Computed values

MgZn2SSe2 (Cm) by SevenNet-l3i5 (machine-learned potential) → bulk modulus K 56 GPa
tetragonal RuPtNi2Al4 (P4/mmm, tetragonal) by r2SCAN → a-axis length 4.165 Å, cell parameter along the c axis 5.861 Å
monoclinic Hf2Zr2S7Se (Cm, monoclinic), nanosheet, 1 layer thick by HSE12 (remark: doubtful: the k-mesh, or the interpolation on it, may be too coarse) → electron affinity χ 4.86 eV
orthorhombic La2Sc2O4SeS (Amm2, orthorhombic) by HSE06 → calculated band-gap energy 3.35 eV
tetragonal Nb4N5 (I4/m, tetragonal), Hf-on-Nb substitution (Hf(Nb)), 25% Hf substitution by PBEsol → near-Fermi-level density of states (DOS, window half-width ≈ 0.4 eV) 0.248 states/eV per atom
triclinic Li2AlGaSeTe3 (P1, triclinic) by PBEsol → average distance d_avg from Ga to the 4 nearest atoms 2.576 Å
Ge2Si7C (Imm2) by AM05 → calculated energy gap between occupied and unoccupied states 0.021 eV
rhombohedral LaHCl2 (R3m, rhombohedral), nanosheet, 2 layers thick by HISS+SOC → E_vac − E_VBM 8.88 eV